TaMoS4 (P-6m2), I substituting for S (next to 3 Ta), 1 in 16; rev-vdW-DF2 (remark: doubtful: it includes the strain energy of another functional's geometry); substitution energy 0.90 eV
monoclinic Hg₂S₂Te₃Zn₃ (Cm, monoclinic), Ga_{Zn} defect (site 1 of 3), substitution level 1/9; MACE-MPA-0 (machine-learned potential); substitution energy 0.48 eV
rhombohedral potassium tetraselenoantimonate (K₃SbSe₄) (R3c, rhombohedral), S_{Se} defect (4-fold site), substitution level 1/16; GGA-PBEsol; substitution energy -0.11 eV
Na2O (Fm-3m), Li substituting for Na, 1 in 32; SevenNet-l3i5+D3(BJ) (machine-learned potential); substitution energy -0.42 eV
trigonal CdSSeZn (P3m1, trigonal), Cl_{S} defect, substitution level 1/9; r2SCAN meta-GGA; substitution energy 0.99 eV
hexagonal HfMoN₂ (hafnium molybdenum nitride) (P6̄m2, hexagonal), W_{Mo} defect, substitution level 1/9; GGA-PBEsol; substitution energy 0.15 eV
tetragonal InAlSb₂ (indium aluminum antimonide) (P4̄m2, tetragonal), Se_{Sb} defect, substitution level 1/16; GGA-PBEsol (remark: doubtful: it includes the strain energy of another functional's geometry); substitution energy -0.35 eV
tetragonal InGaAl₂N₄ (indium gallium aluminum nitride) (P4̄2m, tetragonal), Mg_{In} defect, substitution level 1/4; RPBE+D3 (remark: doubtful: it includes the strain energy of another functional's geometry); substitution energy -0.46 eV
orthorhombic MoPt₂Si₃ (molybdenum platinum silicide) (Pmc2₁, orthorhombic), Ga_{Si} defect (next to 1 Mo, 5 Pt and 2 Si), substitution level 1/12; r2SCAN+SOC (remark: doubtful: it includes the strain energy of another functional's geometry); substitution energy 0.14 eV
cubic palladium monosilicide (PdSi) (P2₁3, cubic), Ga_{Si} defect, substitution level 1/16; GGA-PBE; substitution energy -0.65 eV
rock-salt CdS (Fm-3m), Hg substituting for Cd, 1 in 16; SCAN (remark: doubtful: it includes the strain energy of another functional's geometry); substitution energy 1.63 eV
rhombohedral AuSbTe₂ (R3m, rhombohedral), Pb_{Au} defect, substitution level 1/7; PBE+D3(BJ) (remark: doubtful); substitution energy 0.05 eV
aluminium nitride (AlN), P_{N} defect, substitution level 1/18; SevenNet-0 (machine-learned potential); substitution energy 4.18 eV
HfCoNiSi2 (C2/m), Ge substituting for Si (next to 3 Co, 1 Ni and 1 Si), 1 in 12; optB86b-vdW (remark: doubtful: it includes the strain energy of another functional's geometry); substitution energy 0.76 eV
rhombohedral intermetallic Li₄Mg₃Cd (R3̄m, rhombohedral), Zn_{Mg} defect (8-fold site), substitution level 1/12; r2SCAN meta-GGA; substitution energy -0.08 eV
trigonal NbSe₃TeW (P3m1, trigonal), Ti_{Nb} defect, substitution level 1/4; PBE+D3(BJ); substitution energy -0.43 eV